At the r2SCAN+D3(BJ) level, the Ti2ZnGe3 (110) surface (Amm2, no. 38) (7.7 Å thick film) shows an electronic density of states near the Fermi level (within about 0.2 eV) of 0.487 states/eV per atom.

According to r2SCAN+D3(BJ)-ATM, a 2D form of Sc3CF3 (R-3, no. 148) (2-layer) has an electronic density of states near the Fermi level (within about 0.2 eV) of 0.429 states/eV per atom.

At the LDA level, the Ca4S3 (10-11) surface (R-3m, no. 166) (10.2 Å thick film) shows an electronic density of states near the Fermi level (within about 0.2 eV) of 0.404 states/eV per atom.

At the r2SCAN level, the ScPtNiGa (10-10) surface (P6_3mc, no. 186) (10.8 Å thick film) shows an electronic density of states near the Fermi level (within about 0.2 eV) of 0.523 states/eV per atom.

At the HSE12 level, NbV2Mo (P4/mmm, no. 123) shows an electronic density of states near the Fermi level (within about 0.2 eV) of 1.037 states/eV per atom and a mean magnitude of the group velocity on the Fermi surface of 5.134 10⁵ m/s.

At the PBEsol+D3(BJ) level, the In2PAs (110) surface (P4/mmm, no. 123) (13.9 Å thick film) shows an electronic density of states near the Fermi level (within about 0.2 eV) of 0.658 states/eV per atom.

At the optB88-vdW level, Mo2RuCu (P4mm, no. 99) shows an electronic density of states near the Fermi level (within about 0.2 eV) of 1.048 states/eV per atom and a mean magnitude of the group velocity on the Fermi surface of 2.584 10⁵ m/s.

At the r2SCAN level, the Pd6CuAl2 (001) surface (Fmmm, no. 69) (6.1 Å thick film) shows an electronic density of states near the Fermi level (within about 0.2 eV) of 0.395 states/eV per atom.

At the r2SCAN level, the Nb2AsP (010) surface (Imm2, no. 44) (10.2 Å thick film) shows an electronic density of states near the Fermi level (within about 0.2 eV) of 0.549 states/eV per atom.

At the r2SCAN level, the SrMgAg (001) surface (Pnma, no. 62) (8.8 Å thick film) (remark: doubtful) shows an electronic density of states near the Fermi level (within about 0.2 eV) of 0.688 states/eV per atom.

At the PBEsol level, the Ti4SnN2O (11-20) surface (P-6m2, no. 187) (4.6 Å thick film) shows an electronic density of states near the Fermi level (within about 0.2 eV) of 0.865 states/eV per atom.

At the HSE06+D3(BJ) level, a 2D form of InBi2Te4 (R-3m, no. 166) (1-layer) shows an electronic density of states near the Fermi level (within about 0.2 eV) of 0.424 states/eV per atom.

According to r2SCAN, Hf2Rh2Au (P4/mbm, no. 127) (remark: doubtful) has an electronic density of states near the Fermi level (within about 0.2 eV) of 0.725 states/eV per atom.

According to r2SCAN, the RhPd3As8 (0001) surface (R-3, no. 148) (3.5 Å thick film) has an electronic density of states near the Fermi level (within about 0.2 eV) of 0.403 states/eV per atom.

According to r2SCAN+SOC, the Y5CuGa4 (101) surface (P4/mmm, no. 123) (13.7 Å thick film) has an electronic density of states near the Fermi level (within about 0.2 eV) of 0.597 states/eV per atom.

According to PBEsol, the (0001) surface of VSn2 (P6222) (4.9 Å film) (remark: doubtful) has an electronic density of states near the Fermi level (within about 0.2 eV) of 1.129 states/eV per atom.